r²SCAN predicts that Zn3Ge5 (R-3m) has a crystallographic density Dx of 6.427 g/cm^3, an avg. NN distance rNN of 2.668 Å, a length of lattice vector a of 6.791 Å, a unit-cell edge length c of 10.86 Å and an average Ge-site bond length (6 nearest neighbors) of 2.668 Å.
r²SCAN predicts that FeZn2Cu (P4/mmm) has a magnetic moment of 0.66 Bohr magnetons per atom.
GGA-PBEsol gives CdZnAl3InO8 (Cm) a CBM effective mass of 0.27 m_0.
GGA-PBEsol predicts that In4SbAsBi2 (I-4) (remark: without LO-TO splitting) has a maximum zone-center phonon frequency (no LO-TO splitting) of 197 1/cm.